Q: What does r²SCAN+rVV10 give for RbBi(IO3)4 (Cc, #9)?
A: The density is 5.67 g/cm³, the energy above competing phases is 12 meV/atom and the cohesive energy is 3.12 eV/atom.

Task: estimate the r2SCAN result for K2CdSnS4 (I-4).
Answer: electronic permittivity 4.20, lowest optical vibration at Γ 56 cm⁻¹, highest vibration at Γ, with the longitudinal shift 378 cm⁻¹ and mean frequency of the polar vibrations 77 cm⁻¹